Simulation summary

Li2S(111) (Fm-3m)/HfS2(0001) (P-3m1) heterostructure, coincidence cell 2 | r2SCAN+rVV10 with HSE06 band edges | valence offset (film less substrate): 0.960 eV | conduction offset (film less substrate): 3.44 eV
NaH(100) (Fm-3m)/Ge(111) (Fd-3m) heterostructure | r2SCAN+rVV10 with HSE06 band edges | valence offset (film less substrate): -2.37 eV | conduction offset (film less substrate): 1.86 eV
AgScSe2(10-12) (P-3m1)/OsAl2(110) (I4/mmm) heterostructure | r2SCAN+rVV10 with HSE06 band edges | valence offset (film less substrate): -0.634 eV | conduction offset (film less substrate): -0.318 eV
Fm-3m LiH(100) on F-43m GaP(110) | r2SCAN+rVV10 with HSE06 band edges | valence offset (film less substrate): -1.10 eV | conduction offset (film less substrate): 0.653 eV
MoS2(0001) (P63/mmc)/YCuO2(11-20) (P63/mmc) heterostructure | r2SCAN+rVV10 with HSE06 band edges | valence offset (film less substrate): -0.240 eV | conduction offset (film less substrate): -2.72 eV
AlAs(110) (F-43m)/MgO(100) (Fm-3m) heterostructure | r2SCAN+rVV10 with HSE06 band edges | valence offset (film less substrate): 3.11 eV | conduction offset (film less substrate): -1.60 eV
SrNb2O6(010) (P21/c)/Sb2S3(100) (Pnma) heterostructure | r2SCAN+rVV10 with HSE06 band edges | valence offset (film less substrate): -2.17 eV | conduction offset (film less substrate): 0.558 eV
BaZnOS(110) (Cmcm)/AgInSe2(101) (I-42d) heterostructure | r2SCAN+rVV10 with HSE06 band edges | valence offset (film less substrate): -0.250 eV | conduction offset (film less substrate): 2.25 eV